DFT results

With DFT (PBE), we obtain for tetragonal manganese germanium diarsenide (I-42d) a spin moment of Mn of 3.72 μB.

Experiment gives Sn (Fd-3m) a zone-centre LO phonon of 6 THz (α, 90 K, inelastic neutron scattering). Calculations on α-elemental tin (Fd-3m) with r2SCAN+rVV10 (remark: the same as without the splitting, since it has no polar mode) yield a highest phonon at Γ with LO-TO splitting of 192 cm⁻¹.